Calculated properties

Crystal; Symmetry; System; Functional; Calculated band gap [eV]
W₆CoPtNi₄; Amm2, No. 38; (100)-plane biaxial strain: -4.5%, cell clamped out of plane; r2SCAN+SOC; 0.00